compound & case & theory & remark & result \\
\hline
t-HfO$_2$ (001) slab in vacuum (P42/nmc, 2 cation layers) & indexed with a = 3.6 Å, b = 3.6 Å, c = 5.2 Å, no adsorbates, symmetry imposed & r2SCAN+rVV10 & not checked against measurements; keeps its phase only while its symmetry is held & average net cation charge from Bader analysis in cation layer 1 from the surface, mean of both surfaces 2.58 e \\
a free-standing (010) film of 5 cation layers cut from monoclinic (P21/c) Hf0.5Zr0.5O2 & Hf and Zr in alternate planes, bare & r2SCAN+rVV10 & not checked against measurements; it may have no barrier to the lower form; only metastable & average net cation charge from Bader analysis in cation layer 1, counted from the termination with the higher vacuum level 2.62 e; average net cation charge from Bader analysis in cation layer 2, counted from the termination with the higher vacuum level 2.65 e; average net cation charge from Bader analysis in cation layer 3, counted from the termination with the higher vacuum level 2.66 e; average net cation charge from Bader analysis in cation layer 4, counted from the termination with the higher vacuum level 2.66 e; average net cation charge from Bader analysis in cation layer 5, counted from the termination with the higher vacuum level 2.57 e \\
unsupported (010) nanosheet comprising 2 cationic layers of orthorhombic Pca21-ZrO$_2$ & uncapped clean surfaces, c-axis polar & r2SCAN+rVV10 & not checked against measurements; the film left that phase as it relaxed, and what it became depends on the search & average net cation charge from Bader analysis in cation layer 1 from the surface, mean of both surfaces 2.60 e \\